{"formula": "Cu3MgMn4O12", "sg": "Im-3", "xc": "r2SCAN+U", "closest Mn–O contact distance [angstrom]": 1.89, "closest Cu–O contact distance [angstrom]": 1.94, "closest Mg–O contact distance [angstrom]": 2.50}
{"formula": "As2GaTi5", "sg": "I4/mcm", "xc": "DFT-r2SCAN", "spectral width of the indefinite-permittivity range [eV]": 0.00, "⟨ε2^inter⟩ (800–2500 nm)": 39}